BaSeO4 (space group I41/amd) | PBEsol | lowest zone-centre optic mode frequency (negative when imaginary): 63.59 cm⁻¹
TaRuO4 (space group Cmmm) | r2SCAN (remark: doubtful) | lowest zone-centre optic mode frequency (negative when imaginary): 53.64 cm⁻¹
HgScAu2Si2 (space group P-6m2) | HSE06 | lowest zone-centre optic mode frequency (negative when imaginary): 65.24 cm⁻¹
Ag3VS2Se2 (space group Cmm2) | SevenNet-0 (machine-learned potential) | lowest zone-centre optic mode frequency (negative when imaginary): 24.23 cm⁻¹
LaCoNiAs2 (space group I-4m2), -2% uniaxial strain along [001] | HSE06 (remark: doubtful) | lowest zone-centre optic mode frequency (negative when imaginary): 89.01 cm⁻¹
In3P2As (space group P-4m2) | PET-OMat-S (machine-learned potential) | lowest zone-centre optic mode frequency (negative when imaginary): 42.04 cm⁻¹ | directionally averaged lattice thermal conductivity κL at 300 K: 27.89 W m-1 K-1 | lattice thermal conductivity κ⊥ (normal to c) at 300 K: 30.59 W m-1 K-1 | κph ∥ c at 300 K: 22.50 W m-1 K-1 | average lattice thermal conductivity of the isotopically pure crystal at 300 K: 27.96 W m-1 K-1
TiAgCu4 (space group F-43m) | PBEsol | lowest zone-centre optic mode frequency (negative when imaginary): 94.74 cm⁻¹ | electron-phonon coupling parameter: 0.671 | electronic MFP λe (T = 300 K): 2.061 nm
AgScSe2 (space group R-3m) | HSE06 | lowest zone-centre optic mode frequency (negative when imaginary): 39.95 cm⁻¹